Simulation summary

According to r2SCAN, cubic Hf4BN3 (space group Pm-3m, #221) has a net moment of 0.00 μB/atom.
At the r2SCAN level, WC-type HfS (space group P-6m2) shows a bulk modulus of 160 GPa.
According to r²SCAN+rVV10, trigonal CaBi2O6 (space group P-31m, #162) has a volume of 14.5 Å³/atom.
At the r2SCAN level, tetragonal La2Pd4GaGe3 (space group P4mm, #99) shows a net moment of 0.00 μB/atom.